Simulation summary

a-HfO2 with a surface OH coverage of 6.7 per nm², reaction O-H* + SiH3Cl → O-SiH3* + HCl, 10 Pa gas pressure, 1.19 nm² cell; transition-state theory on rev-vdW-DF2//r2SCAN+rVV10 (remark: this method missed its lab check on sticking probabilities; a lower path may exist; one patch of a glass that a learned potential made; other bonds change too); log10(net TOF / s⁻¹) at 150 °C, without competing reactions -4.7; log10(net TOF / s⁻¹) at 250 °C, without competing reactions -3.8; log10(net TOF / s⁻¹) at 350 °C, without competing reactions -3.1; log10(net TOF / s⁻¹) at 450 °C, without competing reactions -2.6
TiN(100) (clean surface), Si2Cl6 adsorbed on a full inhibitor layer of butanethiol (bound by BuSH → C4H9S* + ½ H2; 5.6 per nm²), surface cell area 1.78 nm²; rev-vdW-DF2//r2SCAN+rVV10 (remark: not checked against measurements; the reference layer relaxed to a lower form); molecular adsorption energy (negative if bound) -0.33 eV
clean Ru(0001) surface, reaction Ir(MeCp)(chd) → C12H14Ir* + H* (by C-H scission; Ir(MeCp)(chd) = (1,3-cyclohexadiene)(methylcyclopentadienyl)iridium), 10 Pa gas pressure, 1.01 nm² cell; transition-state theory on rev-vdW-DF2//r2SCAN+rVV10 (remark: this method missed its lab check on sticking probabilities; a higher saddle may lie on the way; crowded by its periodic images; with estimated vibrations); log10 k_r (reverse reaction, k_r in s⁻¹) at 250 °C 1.1; log10 of the reaction probability at 250 °C 0.0
clean W(110) surface, reaction MoO2Cl2 → MoOCl2* + O* at a full inhibitor layer of butanethiol (bound by BuSH → C4H9S* + ½ H2; 6.1 per nm²), less one molecule per cell,, 10 Pa gas pressure, 1.48 nm² cell; transition-state theory on rev-vdW-DF2//r2SCAN+rVV10 (remark: not checked against measurements; from a constrained structure, not a true saddle; the rate leaves out the wait in a deeper state, so may be far too fast; the reference layer relaxed to a lower form; the top may be a constrained point on the way into the layer; with estimated vibrations); log10 k_r (reverse reaction, k_r in s⁻¹) at 400 °C -11.8; log10 of the reaction probability at 400 °C -1.9
amorphous SiO2 with 4.1 OH per nm², reaction O-H* + HfCl4 → O-HfCl3* + HCl at a full inhibitor layer of phenylphosphonic acid (bound by PhPO3H2 + OH* → PC6H6O3* + H2O; 3.4 per nm²), 1.45 nm² cell; r2SCAN+rVV10 (remark: not checked against measurements; a surface atom is drawn up, over an unknown barrier; one patch of a glass that a learned potential made; the slab has a lower form); reaction energy from the separated reactants to the separated products -0.54 eV